Computed values

We ran HSE on Cu_{Rh} (14-fold site) in tetragonal Ti2FeRh5B2 [P4/mbm, #127] (substitution level 1/20) and found that its density of states within about 0.4 eV of the Fermi energy is 0.282 states/eV per atom, its degree of spin polarisation around EF is 0.94 %, its total spin magnetic moment of the cell is 16.83 Bohr magnetons and its highest spin moment of any atom is 3.482 Bohr magnetons.

We ran PBEsol+D3(BJ) on a sheet of rhombohedral Ag2TeCl6 [R-3, #148] (2L) and found that its electron band mass is 0.84 m0.

We ran HSE on the (100) surface of Cs2CuAuI6 [I4/mmm] (4.0 Å film) and found that its calculated electronic band gap is 1.2 eV.

When the (11-20) surface of Ca3N2 [P-3m1] (9.6 Å film) is calculated with GGA-PBEsol, the CBM depth below vacuum is 2.2 eV.

When a (001) film of Ra2AuO3 (~13 Å thick, indexed on the ordered crystal's axes, outermost Ra replaced by Ba) is calculated with TM, the density of states within about 0.2 eV of the Fermi energy is 0.081 states/eV per atom.

When neutral Se_{S} in monoclinic Cd2Zn3SSe4 [C2, #5] (40-atom supercell) is calculated with HSE, the avg. 1NN radial relaxation around the defect (+ outward, − inward) is 0.087 Å and the maximum host-atom displacement is 0.098 Å.

We ran GGA-PBEsol on Er substituting for Cd in zinc-blende CdSe [F-43m] (1 in 16) and found that its a-axis lattice constant is 6.114 Å, its average bond length at the dopant site (4 nearest neighbors) is 2.770 Å and its relative change in volume per atom is 1.598 %.

We ran r²SCAN on tetragonal MgHfZrPd [P4mm, #99] and found that its density of states within about 0.2 eV of the Fermi energy is 0.524 states/eV per atom and its ⟨vF⟩ is 4.841 10⁵ m/s.

When neutral V_{Pb} (site 1 of 2) in monoclinic Pb6S5Te [C2/m, #12] (36-atom simulation cell, with respect to the elemental phases) is calculated with r²SCAN, the formation enthalpy is 2.4 eV.

We ran HISS+SOC on a (100) slab of tetragonal Cs2TiClBr5 [I4mm, #107] (film thickness 14.9 Å) and found that its calculated electronic band gap is 3.2 eV.

When La2Ir3CuAl4 [C222] is calculated with r²SCAN, the density of states within about 0.4 eV of the Fermi energy is 0.644 states/eV per atom.

We ran GGA-PBEsol on a (10-10) slab of rhombohedral ThNF (thorium nitride fluoride) [R-3m, #166] (film thickness 6.9 Å) and found that its E_surf is 1.5 J m-2.